Relaxed structures from a DFT study of interstitial H in amorphous In-Sn-Zn oxide (In:Sn:Zn = 3:1:2)

They can include metastable forms and reference structures, such as a clean host or a free molecule. Learned potentials proposed many of the starting structures, and made any amorphous part.

A periodic cell (HIn30O85Sn10Zn20, charge +1), relaxed in HSE06:
146
Lattice="12.2868 0 0 0 12.2868 0 0 0 12.2868" pbc="T T T"
O 3.556 3.849 0.047
O 0.254 10.423 0.028
In 6.87 7.994 0.24
O 8.72 0.876 0.265
O 10.535 8.256 0.304
O 3.697 9.45 0.415
In 2.192 11.329 0.517
O 4.254 12.241 0.452
O 1.8 1.296 0.609
O 6.941 3.436 0.709
O 10.353 4.98 0.718
Zn 3.696 1.825 0.859
O 7.91 6.348 0.941
O 7.013 9.952 0.973
Zn 11.033 10.232 1.24
Zn 5.162 10.681 1.242
Zn 9.752 6.854 1.411
Sn 3.53 7.684 1.488
O 1.383 7.843 1.518
O 11.06 2.112 1.636
Zn 4.256 4.556 1.673
O 5.527 7.574 1.726
O 9.407 11.121 1.758
Zn 0.759 2.18 1.958
In 9.249 1.007 2.433
O 4.62 2.582 2.369
Sn 10.686 3.995 2.431
O 0.476 4.243 2.52
O 1.74 11.099 2.539
O 3.193 5.967 2.579
O 7.11 1.083 2.665
Sn 6.713 3.101 2.7
Zn 1.203 6.047 2.695
O 8.779 3.262 2.793
O 5.79 4.907 2.886
O 11.669 9.449 2.852
In 7.899 9.987 2.852
In 6.987 6.604 3.045
O 8.653 8.058 2.987
O 10.309 5.981 3.238
O 3.273 8.626 3.244
Sn 1.345 9.2 3.243
O 5.755 10.589 3.191
O 1.605 1.806 3.735
In 10.773 7.913 3.889
O 0.64 7.346 4.125
In 6.169 0.118 4.213
Zn 4.808 9.217 4.229
O 10.084 0.806 4.314
In 3.869 2.394 4.336
O 10.991 3.643 4.399
O 5.608 7.393 4.539
In 1.752 12.154 4.487
O 2.929 4.144 4.591
In 4.087 5.889 4.587
O 8.13 11.086 4.558
O 4.004 0.352 4.671
O 6.103 2.755 4.699
In 0.845 3.558 4.734
O 7.64 5.488 4.882
O 1.781 10.091 4.986
In 9.68 5.072 5.176
In 10.211 11.261 5.186
O 11.006 9.271 5.42
Zn 10.295 2.176 5.66
O 12.183 11.793 5.809
O 8.091 8.519 5.908
Zn 1.032 6.839 6.034
O 5.034 9.78 6.117
Sn 6.903 3.941 6.202
O 0.704 4.982 6.225
O 8.873 3.425 6.29
O 3.066 6.75 6.324
In 6.798 7.006 6.286
O 6.226 12.197 6.251
O 12.217 2.383 6.381
O 5.248 5.292 6.388
In 7.248 10.329 6.399
O 10.184 6.423 6.599
O 2.195 0.521 6.718
In 0.664 9.946 6.736
In 4.019 11.618 6.695
In 9.913 8.522 6.998
O 9.497 10.688 7.068
O 3.599 3.273 7.234
H 4.585 3.127 7.368
O 0.289 8.018 7.408
Sn 0.221 0.664 7.473
In 4.044 8.542 7.523
O 6.138 2.826 7.636
O 2.654 10.095 7.563
O 7.485 5.496 7.678
Sn 3.526 5.283 7.8
Zn 6.442 0.884 7.918
In 0.391 3.866 7.912
O 10.569 1.03 7.993
O 6.188 8.006 8.129
Zn 3.043 1.717 8.294
O 7.267 10.811 8.429
O 4.566 0.363 8.454
In 9.395 5.731 8.477
O 0.274 11.195 8.558
In 9.167 11.88 8.729
O 1.025 1.976 8.824
O 10.856 4.243 8.845
O 9.173 7.854 8.755
O 1.873 4.975 8.924
O 3.751 7.036 8.883
O 8.101 1.413 8.989
Zn 9.836 2.475 9.112
Zn 0.641 7.622 9.233
In 6.134 6.168 9.34
Zn 6.942 3.019 9.411
O 4.673 4.708 9.414
Zn 2.065 10.542 9.377
O 4.488 9.813 9.492
Sn 6.462 9.543 9.695
O 11.554 8.88 10.117
O 7.36 4.709 10.238
O 3.221 1.981 10.3
O 1.807 8.807 10.328
O 9.739 11.072 10.537
Zn 11.728 11.068 10.507
In 4.586 0.056 10.569
O 9.713 6.135 10.631
Sn 9.83 8.163 10.624
O 5.866 1.876 10.732
In 3.739 8.257 10.724
O 2.348 11.872 10.733
Zn 4.577 3.329 10.763
O 5.843 7.749 10.764
Sn 1.34 1.615 10.884
O 0.447 6.372 10.933
O 11.862 0.74 11.022
O 9.753 3.167 11.028
In 11.304 4.723 11.032
O 8.074 8.991 11.022
O 6.38 11.173 10.965
In 2.216 5.081 11.094
O 0.741 3.553 11.296
Zn 10.49 1.635 11.995
In 8.384 4.632 12.025
O 3.291 6.671 12.01
In 0.437 8.314 11.956
In 8.271 11.146 12.02
Zn 7.168 1.783 12.056

A periodic cell (HIn30O85Sn10Zn20, charge +1), relaxed in r2SCAN:
146
Lattice="12.2868 0 0 0 12.2868 0 0 0 12.2868" pbc="T T T"
O 8.785 0.86 0.228
O 3.6 3.797 0.231
In 6.908 8 0.251
O 10.49 8.234 0.253
O 3.719 9.454 0.39
In 2.197 11.312 0.485
O 4.253 12.244 0.453
O 1.806 1.266 0.568
O 6.855 3.435 0.661
O 10.335 4.957 0.656
Zn 3.697 1.815 0.864
O 7.896 6.306 0.924
O 7.024 9.974 0.94
Zn 11.04 10.193 1.149
Zn 5.181 10.705 1.221
Zn 9.752 6.827 1.374
Sn 3.564 7.682 1.508
O 1.422 7.848 1.487
O 11.073 2.106 1.562
O 9.434 11.097 1.724
O 5.568 7.619 1.773
Zn 0.77 2.165 1.902
Zn 4.06 4.467 1.964
In 9.28 0.994 2.402
O 4.624 2.512 2.433
Sn 10.687 3.982 2.373
O 0.488 4.248 2.474
O 1.685 11.104 2.493
O 7.116 1.065 2.585
Zn 1.156 6.072 2.65
Sn 6.689 3.083 2.707
O 8.747 3.263 2.706
O 3.16 6.021 2.669
O 11.649 9.4 2.754
In 7.903 9.98 2.836
O 5.766 4.884 2.935
O 8.631 8.029 2.947
In 6.975 6.576 3.06
O 10.284 5.946 3.191
O 3.292 8.675 3.233
Sn 1.327 9.195 3.207
O 5.763 10.582 3.165
O 1.628 1.812 3.682
In 10.728 7.9 3.857
O 0.616 7.361 4.081
In 6.193 0.121 4.187
Zn 4.823 9.223 4.227
O 10.083 0.833 4.301
O 10.95 3.543 4.326
In 3.856 2.344 4.402
In 1.749 12.151 4.443
O 2.964 4.142 4.533
O 8.13 11.113 4.528
O 5.624 7.384 4.603
O 4.005 0.296 4.652
O 6.122 2.689 4.737
In 0.84 3.565 4.683
In 4.065 5.927 4.685
O 7.618 5.43 4.941
O 1.802 10.091 4.952
In 9.697 4.991 5.128
In 10.221 11.275 5.146
O 11.027 9.318 5.321
Zn 10.311 2.136 5.73
O 8.188 8.538 5.847
O 12.207 11.81 5.778
Zn 0.946 6.87 5.994
O 0.445 5.059 6.053
O 5.062 9.776 6.101
O 6.244 12.196 6.23
O 12.249 2.387 6.322
Sn 6.852 3.893 6.278
In 6.923 7.014 6.292
O 8.88 3.42 6.39
O 2.997 6.833 6.382
In 7.283 10.315 6.389
O 5.183 5.25 6.502
O 10.123 6.455 6.464
O 2.233 0.53 6.705
In 0.678 9.959 6.698
In 4.027 11.593 6.685
In 10.053 8.551 6.989
O 9.537 10.687 7.054
O 2.727 3.491 7.303
O 0.127 8.061 7.331
Sn 0.247 0.687 7.444
In 4.109 8.506 7.521
O 2.659 10.03 7.545
O 6.056 2.819 7.723
O 10.532 1.066 7.841
In 0.561 3.906 7.81
Sn 3.386 5.273 7.824
O 7.487 5.474 7.798
Zn 6.46 0.872 7.884
O 6.308 8.123 8.073
Zn 3.127 1.809 8.187
In 9.514 5.721 8.348
O 4.58 0.388 8.426
O 7.276 10.91 8.407
O 0.274 11.194 8.547
O 9.183 7.825 8.687
In 9.203 11.908 8.701
O 0.947 1.974 8.827
O 10.948 4.241 8.791
O 1.569 5.582 8.816
O 4.136 6.832 8.89
O 8.107 1.445 8.999
Zn 9.817 2.545 8.952
Zn 0.733 7.395 9.094
In 6.161 6.28 9.291
O 4.492 9.755 9.422
Zn 2.078 10.473 9.358
Zn 6.839 2.925 9.47
Sn 6.485 9.619 9.68
O 3.939 4.414 9.792
H 3.704 3.419 9.856
O 11.621 8.608 10.03
O 3.241 1.996 10.229
O 1.863 8.656 10.193
O 6.768 4.664 10.489
O 9.803 11.009 10.474
Zn 11.776 11.09 10.46
In 4.564 0.191 10.564
O 9.562 6.04 10.568
Sn 9.825 8.104 10.569
O 2.359 11.829 10.69
Sn 1.363 1.583 10.819
O 5.885 7.8 10.765
In 3.787 8.265 10.767
O 5.828 1.948 10.885
O 9.678 3.186 10.932
O 6.382 11.24 10.949
O 11.858 0.725 11.009
In 11.332 4.684 10.993
O 8.099 9.017 10.987
O 0.793 3.511 11.238
In 2.29 5.033 11.171
O 0.48 6.222 11.259
Zn 5.263 3.786 11.557
Zn 10.493 1.67 11.908
In 0.456 8.237 11.886
In 8.371 4.636 11.957
O 3.429 6.637 12.038
In 8.328 11.116 11.983
Zn 7.196 1.679 12.101
O 0.262 10.36 12.206

A periodic cell (HIn30O85Sn10Zn20, charge +1), relaxed in HSE06:
146
Lattice="12.2868 0 0 0 12.2868 0 0 0 12.2868" pbc="T T T"
O 8.779 0.842 0.239
O 3.614 3.806 0.25
In 6.909 8.005 0.242
O 10.481 8.222 0.24
O 3.723 9.445 0.387
O 4.253 12.242 0.441
In 2.194 11.317 0.479
O 1.808 1.272 0.568
O 6.88 3.428 0.66
O 10.319 4.933 0.664
Zn 3.699 1.814 0.872
O 7.89 6.316 0.891
O 7.038 9.969 0.926
Zn 11.037 10.167 1.133
Zn 5.182 10.692 1.205
Zn 9.738 6.811 1.361
Sn 3.567 7.69 1.517
O 1.439 7.861 1.482
O 11.064 2.106 1.586
O 9.435 11.091 1.717
O 5.569 7.628 1.763
Zn 0.761 2.148 1.915
Zn 4.09 4.481 1.978
In 9.277 0.986 2.408
O 4.645 2.513 2.432
Sn 10.687 3.982 2.381
O 0.479 4.249 2.49
O 1.689 11.108 2.482
O 7.126 1.072 2.625
Zn 1.169 6.079 2.645
Sn 6.708 3.084 2.709
O 8.756 3.257 2.719
O 3.177 6.034 2.69
O 11.666 9.383 2.731
In 7.912 9.979 2.82
O 5.812 4.881 2.899
O 8.608 8.027 2.945
In 6.955 6.596 3.059
O 10.283 5.958 3.184
O 3.289 8.699 3.222
Sn 1.331 9.204 3.192
O 5.773 10.572 3.154
O 1.617 1.806 3.695
In 10.741 7.904 3.828
O 0.62 7.375 4.069
In 6.194 0.089 4.183
Zn 4.824 9.22 4.228
O 10.067 0.818 4.304
O 10.95 3.578 4.333
In 3.889 2.346 4.388
In 1.751 12.156 4.447
O 2.981 4.124 4.536
O 8.124 11.086 4.525
O 5.597 7.369 4.603
O 4.013 0.308 4.659
O 6.118 2.729 4.733
In 0.843 3.559 4.688
In 4.045 5.92 4.721
O 7.601 5.452 4.944
O 1.771 10.108 4.934
In 9.665 5.01 5.109
In 10.205 11.277 5.163
O 10.967 9.316 5.286
Zn 10.307 2.16 5.697
O 12.192 11.806 5.795
O 8.152 8.524 5.873
Zn 0.934 6.874 5.981
O 0.5 5.046 6.054
O 5.053 9.778 6.109
O 6.246 12.185 6.219
O 12.238 2.388 6.33
O 8.86 3.436 6.349
Sn 6.847 3.912 6.269
In 6.889 7.007 6.295
O 3.002 6.837 6.404
In 7.277 10.309 6.391
O 5.185 5.261 6.514
O 10.142 6.44 6.456
O 2.224 0.516 6.696
In 0.692 9.985 6.7
In 4.026 11.595 6.69
In 10.03 8.54 6.959
O 9.526 10.68 7.054
O 2.725 3.517 7.338
O 0.123 8.101 7.29
Sn 0.241 0.69 7.447
In 4.115 8.512 7.538
O 2.669 10.031 7.54
O 6.069 2.831 7.705
In 0.56 3.91 7.811
O 7.497 5.483 7.8
Zn 6.452 0.888 7.858
O 10.546 1.044 7.882
Sn 3.354 5.296 7.853
O 6.302 8.115 8.08
Zn 3.11 1.811 8.194
In 9.525 5.717 8.332
O 4.574 0.388 8.423
O 7.279 10.88 8.404
O 0.292 11.202 8.553
O 9.227 7.806 8.678
In 9.188 11.9 8.695
O 0.958 1.966 8.823
O 10.951 4.245 8.795
O 1.534 5.613 8.801
O 4.149 6.827 8.893
O 8.105 1.437 8.982
Zn 9.842 2.523 8.98
Zn 0.737 7.428 9.046
In 6.17 6.287 9.286
O 4.495 9.731 9.426
Zn 2.086 10.469 9.363
Zn 6.839 2.925 9.456
Sn 6.482 9.614 9.681
O 3.883 4.427 9.82
H 3.662 3.439 9.872
O 11.628 8.526 10.042
O 3.24 1.991 10.239
O 1.875 8.643 10.192
O 6.761 4.669 10.48
O 9.802 11.033 10.471
Zn 11.775 11.134 10.471
In 4.565 0.204 10.562
O 9.568 6.023 10.563
Sn 9.825 8.072 10.567
O 2.363 11.831 10.698
Sn 1.37 1.59 10.821
O 5.892 7.805 10.762
In 3.792 8.258 10.779
O 5.835 1.947 10.876
O 9.684 3.186 10.939
O 6.383 11.231 10.939
O 11.871 0.751 11.027
In 11.338 4.685 11.004
O 8.11 9.006 10.963
O 0.796 3.507 11.224
In 2.287 5.029 11.236
O 0.494 6.179 11.371
Zn 5.264 3.779 11.549
Zn 10.489 1.675 11.933
In 8.368 4.641 11.946
In 0.467 8.22 11.876
In 8.33 11.109 11.97
Zn 7.206 1.686 12.097
O 3.437 6.645 12.057
O 0.267 10.344 12.188

A periodic cell (HIn30O85Sn10Zn20, charge +1), relaxed in r2SCAN:
146
Lattice="12.2868 0 0 0 12.2868 0 0 0 12.2868" pbc="T T T"
In 8.272 4.387 0.107
O 8.781 0.955 0.226
O 3.4 3.833 0.18
In 6.812 7.978 0.211
O 10.529 8.483 0.237
O 3.753 9.472 0.381
In 2.152 11.337 0.544
O 4.122 12.259 0.509
O 1.681 1.302 0.622
O 6.561 3.199 0.619
O 10.501 5.298 0.846
O 7.855 6.297 0.928
Zn 3.565 1.817 0.956
O 6.95 9.955 0.971
Zn 9.675 7.033 1.177
Zn 11.043 10.245 1.212
Zn 5.175 10.782 1.236
Sn 3.563 7.703 1.446
O 1.425 7.873 1.481
O 11.014 2.248 1.637
Zn 4.208 4.541 1.729
O 9.397 11.111 1.735
O 5.561 7.565 1.776
Zn 0.67 2.202 2.003
In 9.336 0.976 2.319
O 8.609 3.628 2.303
O 4.537 2.559 2.45
Sn 10.628 4.159 2.486
O 0.447 4.287 2.611
O 3.187 5.984 2.561
Zn 1.199 6.071 2.648
O 1.743 11.093 2.571
O 7.217 1.113 2.714
Sn 6.618 3.055 2.68
O 8.688 8.047 2.825
O 11.675 9.494 2.839
In 7.864 9.993 2.848
O 5.767 4.897 2.929
In 7.077 6.533 3.071
O 3.306 8.611 3.228
O 5.76 10.688 3.16
Sn 1.359 9.182 3.256
O 10.286 5.947 3.599
O 1.605 1.812 3.738
In 10.717 7.942 3.821
O 0.636 7.362 4.068
Zn 4.861 9.245 4.107
O 10.107 0.734 4.228
In 6.223 0.158 4.28
In 3.778 2.42 4.41
O 10.832 3.462 4.359
In 1.814 12.132 4.481
O 2.846 4.201 4.637
In 4.101 5.906 4.555
O 5.675 7.388 4.583
O 8.107 11.08 4.579
O 4.04 0.391 4.715
O 6.12 2.705 4.736
In 0.772 3.59 4.733
O 7.743 5.39 5.021
O 1.874 10.042 5.019
In 10.232 11.21 5.165
O 11.043 9.249 5.4
In 10.033 5.042 5.54
Zn 10.341 2.023 5.633
O 8.254 8.541 5.75
O 12.259 11.794 5.75
O 4.958 9.939 5.915
Zn 0.898 6.846 5.974
O 0.081 5.1 6.087
Sn 6.877 3.935 6.246
O 2.935 6.806 6.227
In 6.998 7.022 6.266
O 6.29 12.21 6.333
O 12.264 2.433 6.37
O 5.097 5.163 6.388
O 8.97 3.377 6.529
In 7.253 10.274 6.453
In 0.694 9.939 6.718
O 2.279 0.563 6.755
In 4.085 11.7 6.767
O 9.885 6.45 7.013
In 9.983 8.523 7.069
O 9.519 10.645 7.074
In 4.048 8.498 7.152
Sn 0.305 0.694 7.415
O 2.645 3.532 7.381
O 0.171 8.04 7.362
O 10.557 0.95 7.638
Sn 3.4 5.329 7.741
O 6.211 8.463 7.672
O 2.771 10.072 7.661
O 6.317 2.884 7.802
O 7.273 5.601 7.819
Zn 6.595 0.926 7.934
In 0.489 3.949 7.919
Zn 3.116 1.896 8.329
Zn 9.796 2.626 8.32
O 4.657 0.506 8.549
O 0.262 11.211 8.517
O 7.321 10.976 8.56
O 4.143 7.05 8.674
In 9.296 11.873 8.731
O 10.814 4.216 8.848
O 1.605 5.615 8.805
In 9.162 5.717 8.827
O 8.768 8.298 8.835
O 0.958 1.957 8.861
O 8.306 1.442 8.993
Zn 0.727 7.421 9.145
In 5.912 5.848 9.446
Sn 6.83 9.242 9.425
Zn 1.938 10.431 9.38
Zn 7.414 3.113 9.456
H 5.555 1.738 9.741
O 4.168 4.706 9.663
O 4.959 9.981 9.893
O 11.704 8.853 9.977
O 1.938 8.658 10.223
O 7.54 4.812 10.329
O 3.233 1.882 10.375
O 5.949 2.265 10.461
O 9.829 10.867 10.514
Zn 11.82 11.126 10.504
O 9.904 6.485 10.583
O 6.035 7.596 10.577
In 3.918 8.325 10.648
Sn 9.864 8.538 10.551
In 4.496 12.002 10.586
O 2.306 11.749 10.714
Sn 1.294 1.662 10.88
O 11.805 0.758 11.022
Zn 4.452 3.29 10.988
O 0.78 3.632 11.118
In 11.282 4.848 11.11
In 2.276 5.176 11.052
O 8.009 9.153 11.145
O 0.505 6.359 11.168
O 9.729 3.419 11.273
O 6.472 12.03 11.407
Zn 10.451 1.768 11.89
O 3.511 6.702 11.939
In 0.487 8.326 11.889
Zn 6.891 1.468 12.11
In 8.287 11.19 12.061
O 0.275 10.43 12.278

A periodic cell (HIn30O85Sn10Zn20, charge +1), relaxed in HSE06:
146
Lattice="12.2868 0 0 0 12.2868 0 0 0 12.2868" pbc="T T T"
In 8.231 4.397 0.11
O 8.781 0.931 0.245
O 3.419 3.835 0.154
In 6.812 7.98 0.197
O 10.523 8.496 0.214
O 3.813 9.437 0.361
In 2.137 11.388 0.528
O 4.119 12.258 0.508
O 1.675 1.335 0.61
O 6.58 3.171 0.638
Zn 3.575 1.827 0.935
O 10.587 5.36 0.907
O 7.866 6.313 0.902
O 6.979 9.931 0.982
Zn 9.676 7.051 1.176
Zn 11.055 10.225 1.21
Zn 5.184 10.762 1.222
Sn 3.577 7.701 1.44
O 1.448 7.89 1.462
O 10.984 2.256 1.679
Zn 4.223 4.545 1.709
O 9.403 11.094 1.735
O 5.57 7.537 1.752
Zn 0.658 2.221 2.011
In 9.351 0.928 2.33
O 8.588 3.736 2.309
O 4.554 2.556 2.442
Sn 10.617 4.178 2.506
O 1.735 11.093 2.543
O 0.443 4.276 2.644
O 3.203 5.99 2.564
Zn 1.214 6.064 2.646
Sn 6.635 3.067 2.69
O 7.258 1.144 2.773
O 8.691 8.031 2.84
O 11.695 9.464 2.827
O 5.781 4.897 2.914
In 7.88 9.975 2.852
In 7.071 6.532 3.055
O 3.317 8.64 3.196
Sn 1.374 9.18 3.228
O 5.775 10.684 3.156
O 10.31 5.955 3.649
O 1.602 1.801 3.748
In 10.75 7.932 3.824
O 0.664 7.37 4.056
Zn 4.86 9.244 4.116
O 10.122 0.702 4.229
In 6.222 0.138 4.27
In 3.784 2.409 4.379
O 10.822 3.479 4.369
In 1.807 12.124 4.451
O 2.86 4.18 4.636
In 4.107 5.883 4.564
O 5.663 7.37 4.565
O 8.11 11.059 4.577
O 4.022 0.39 4.726
O 6.109 2.737 4.732
In 0.776 3.587 4.747
O 7.731 5.397 5.035
O 1.854 10.058 4.989
In 10.23 11.207 5.194
O 11.009 9.241 5.397
Zn 10.352 2.021 5.61
In 10.019 5.045 5.554
O 8.203 8.534 5.772
O 12.277 11.792 5.765
O 4.955 9.931 5.931
Zn 0.915 6.843 5.966
O 0.103 5.092 6.095
Sn 6.875 3.941 6.237
O 2.958 6.795 6.233
In 6.955 7.008 6.262
O 6.277 12.205 6.314
O 12.263 2.426 6.365
O 5.108 5.178 6.403
In 7.23 10.272 6.447
O 8.954 3.38 6.513
In 0.711 9.953 6.714
O 2.289 0.577 6.83
In 4.081 11.701 6.776
O 9.921 6.453 7.026
In 9.931 8.52 7.046
O 9.509 10.639 7.074
In 4.044 8.495 7.17
O 0.229 8.061 7.342
Sn 0.298 0.702 7.423
O 2.626 3.557 7.398
O 10.548 0.923 7.621
O 2.777 10.074 7.644
O 6.194 8.43 7.683
O 6.306 2.886 7.774
Sn 3.396 5.335 7.754
O 7.294 5.607 7.825
Zn 6.575 0.933 7.914
In 0.476 3.963 7.922
Zn 3.077 1.881 8.314
Zn 9.791 2.607 8.284
O 7.315 10.943 8.54
O 0.275 11.227 8.524
O 4.675 0.479 8.574
O 4.129 7.055 8.68
In 9.269 11.868 8.718
O 10.789 4.2 8.843
O 1.608 5.613 8.828
In 9.181 5.696 8.82
O 8.773 8.312 8.834
O 0.867 1.993 8.872
O 8.296 1.438 8.975
Zn 0.74 7.438 9.134
Zn 7.353 3.095 9.443
In 5.931 5.857 9.43
Sn 6.841 9.217 9.412
Zn 1.944 10.429 9.374
O 4.199 4.725 9.634
H 5.529 1.667 9.767
O 4.98 9.944 9.886
O 11.701 8.853 9.978
O 1.951 8.657 10.225
O 3.155 1.912 10.329
O 7.528 4.785 10.324
O 5.915 2.217 10.47
Sn 9.867 8.537 10.54
O 9.817 10.885 10.499
Zn 11.806 11.156 10.504
O 9.898 6.492 10.566
O 6.048 7.583 10.572
In 4.516 11.933 10.59
In 3.925 8.311 10.651
O 2.367 11.713 10.718
Sn 1.253 1.734 10.882
Zn 4.411 3.282 10.916
O 11.808 0.784 11.061
In 2.263 5.199 11.058
O 8.011 9.151 11.128
O 0.76 3.678 11.153
In 11.274 4.899 11.166
O 0.505 6.383 11.183
O 9.748 3.474 11.357
O 6.47 11.993 11.441
Zn 10.436 1.793 11.925
O 3.506 6.696 11.938
In 0.5 8.348 11.874
Zn 6.891 1.448 12.114
In 8.294 11.171 12.062
O 0.282 10.442 12.264

A periodic cell (HIn30O85Sn10Zn20, charge -1), relaxed in r2SCAN:
146
Lattice="12.2868 0 0 0 12.2868 0 0 0 12.2868" pbc="T T T"
Zn 7.109 1.627 0.021
In 6.942 7.813 0.098
O 3.617 3.816 0.153
O 10.385 8.165 0.219
O 8.748 0.75 0.332
O 3.668 9.501 0.382
In 2.204 11.295 0.531
O 4.226 12.223 0.47
O 1.804 1.29 0.622
O 10.316 4.845 0.681
Zn 3.727 1.82 0.858
O 7.138 3.315 0.901
O 7.211 9.711 0.946
Zn 5.339 10.634 0.974
O 7.911 6.229 1.085
Zn 11.026 10.073 1.181
Zn 9.765 6.778 1.434
Sn 3.549 7.687 1.439
O 1.402 7.833 1.457
O 10.974 2.045 1.677
O 5.554 7.57 1.668
Zn 4.228 4.524 1.781
O 9.477 11.013 1.849
Zn 0.772 2.192 1.94
O 4.7 2.534 2.401
Sn 10.685 3.955 2.432
In 9.331 0.796 2.479
O 0.486 4.192 2.461
O 1.58 11.08 2.502
Zn 1.161 6.032 2.582
O 3.164 5.984 2.576
O 7.245 1.147 2.769
O 11.611 9.243 2.764
Sn 6.753 3.152 2.872
In 7.929 9.856 2.895
O 5.709 4.927 3.004
O 5.823 10.586 3.002
O 10.434 5.938 3.144
In 6.936 6.614 3.082
O 8.671 7.935 3.104
O 8.705 3.728 3.179
O 3.269 8.667 3.171
Sn 1.292 9.136 3.192
O 1.617 1.806 3.699
In 10.746 7.802 4.01
O 0.655 7.297 4.076
Zn 4.822 9.275 4.069
In 6.21 0.031 4.182
In 3.854 2.344 4.32
O 11.006 3.554 4.405
In 1.715 12.119 4.425
O 9.96 0.877 4.458
O 4.055 0.306 4.557
O 2.957 4.128 4.577
In 4.069 5.906 4.607
O 5.57 7.45 4.608
O 8.082 11.039 4.578
In 0.859 3.583 4.737
O 6.082 2.783 4.843
In 9.473 4.933 4.934
O 1.741 10.037 4.935
O 7.448 5.493 5.083
In 10.122 11.293 5.279
O 10.985 9.345 5.367
Zn 10.365 2.211 5.849
O 12.137 11.799 5.788
O 8.123 8.532 5.885
O 4.929 9.932 5.893
Zn 0.966 6.867 5.978
O 0.585 5.051 6.16
O 10.118 6.429 6.225
O 6.24 12.206 6.244
O 2.991 6.886 6.293
O 0.029 2.416 6.386
Sn 6.756 3.97 6.424
In 6.806 7.075 6.423
O 2.187 0.492 6.486
O 5.112 5.316 6.512
In 7.179 10.276 6.538
O 8.881 3.625 6.593
In 4.003 11.72 6.645
In 0.633 9.962 6.689
In 9.995 8.478 6.978
In 4.046 8.592 7.247
O 9.444 10.615 7.158
O 0.111 8.052 7.298
Sn 0.332 0.687 7.426
O 2.809 3.604 7.446
O 2.647 10.097 7.532
O 10.61 1.05 7.824
O 6.045 2.811 7.846
Zn 6.464 0.855 7.913
In 0.678 3.9 7.897
Sn 3.449 5.439 7.864
O 7.309 5.57 7.939
O 6.223 8.655 7.899
In 9.477 5.508 8.119
O 4.508 0.492 8.406
Zn 3.383 2.085 8.412
O 7.2 11.166 8.537
O 9.192 7.574 8.597
O 0.268 11.203 8.551
In 9.247 11.919 8.746
O 1.148 1.894 8.826
O 11.027 4.209 8.762
O 4.167 7.152 8.751
O 8.234 1.468 8.896
O 1.635 5.667 8.909
Zn 9.957 2.508 9.011
Zn 0.685 7.426 9.06
Zn 2.072 10.543 9.337
Zn 7.033 2.768 9.566
O 4.224 4.819 9.733
In 6.031 6.082 9.675
Sn 6.4 9.742 9.704
O 4.396 10.21 9.665
O 11.515 8.45 10.014
O 1.75 8.731 10.168
O 3.35 1.985 10.42
O 9.643 5.847 10.532
Sn 9.72 7.873 10.515
O 9.874 11.171 10.549
Zn 11.826 11.177 10.521
In 4.535 0.022 10.561
O 6.772 4.315 10.612
O 5.718 8.048 10.707
In 3.686 8.423 10.681
O 2.235 11.863 10.739
O 8.138 9.075 10.793
Sn 1.41 1.589 10.859
O 5.911 1.686 10.887
O 9.744 3.101 10.939
H 7.478 6.587 10.884
O 11.871 0.807 11.039
Zn 4.819 3.347 10.953
In 11.358 4.635 11.022
O 0.879 3.538 11.099
In 2.352 5.102 11.098
O 6.38 11.161 11.22
O 0.49 6.166 11.409
O 3.43 6.733 11.939
In 0.368 8.199 11.864
Zn 10.413 1.585 11.961
In 8.35 4.591 11.986
In 8.394 10.996 12.013
O 0.218 10.324 12.225
